First-principles data

compound, symmetry, case, theory, result, measured
GeSi3, P-4m2, "+3.6% biaxial strain in the (110) plane, other dimensions held", PBE0, computed VBM–CBM gap 1.6 eV, -
lithia, Fm-3m, -, PBE+D3(BJ), computed VBM–CBM gap 5.3 eV, band gap 8.0 eV (single crystal)
antiperovskite Sr3NSb, Pm-3m, pressurized to 1 GPa, PET-OMat-S (machine-learned potential), "Tr(κL)/3 at 300 K 2.675 W m-1 K-1; isotopically pure lattice thermal conductivity κ_pure at 300 K, averaged over x, y and z 2.682 W m-1 K-1", -
RhCuAg2, P4/mmm, -, GGA-PBEsol, formation energy from the elements 0.2 eV/atom, -
PdAsS, P213, -, GGA-PBEsol, Poisson's ratio (Hill) 0.340; vL (polycrystal) 5.139 km/s; vt (polycrystal) 2.530 km/s; Debye temperature derived from elastic moduli 326.8 K, -
aluminum nitride, -, "biaxially strained by +2% in the (0001) plane, cell otherwise fixed", HSE06@PBE, computed smallest valence-to-conduction band gap at the same k-point 5.040 eV, "unstrained AlN (hexagonal, P63mc): band gap 6.3 eV"
zinc-blende AlAs, F-43m, +3% uniaxial strain along [001], GGA-PBEsol, computed VBM–CBM gap 1.2 eV, unstrained AlAs (F-43m): band gap 2.2 eV (298 K)
InGaO2, R-3m, -, GGA-PBEsol, C44 47.55 GPa; Poisson's ratio (Hill) 0.280; vL (polycrystal) 5.870 km/s; vt (polycrystal) 3.244 km/s; Debye temperature derived from elastic moduli 461.5 K, -
Pd2ZrSi2, I4/mmm, -, DFT-LDA, lowest optical-branch frequency at the BZ center (negative for an imaginary mode) 74.99 1/cm, -
ordered In0.5Ga0.5N, R-3m, -, DFT-LDA, average volume per atom 11 Å³/atom, -
rock-salt ScAs, Fm-3m, -, GGA-PBEsol, lattice parameter a 5.410 angstrom; density 5.029 g/cc; average nearest-neighbor distance ⟨dNN⟩ 2.705 angstrom, a = 5.487 Å (NaCl type)
chalcopyrite-type LiPN2, -, -, PBEsol on HSE06 bands with spin–orbit coupling, direction-averaged μe at 300 K 283.3 cm² V⁻¹ s⁻¹; basal-plane electron mobility at 300 K 281.1 cm² V⁻¹ s⁻¹; electron mobility along the c axis at 300 K 287.7 cm² V⁻¹ s⁻¹, -